Simulation summary

Task: estimate the ωB97M-V/SMD//B3LYP-D4 with no outer waters result for aqueous-phase [Bi(C$_2$H$_8$N$_2$)(OH)(H$_2$O)$_4$]2+ (distorted pentagonal bipyramidal, singlet, ligand bound by 2 amine N; ligand, in any protonation state: ethylenediamine).
Answer: lowest Wiberg bond order from Bi to the ligand's amine N 0.42, highest Wiberg bond order from Bi to the ligand's amine N 0.44, Wiberg bond order from Bi to hydroxide 0.66, lowest Wiberg bond order from Bi to water 0.09 and highest Wiberg bond order from Bi to water 0.17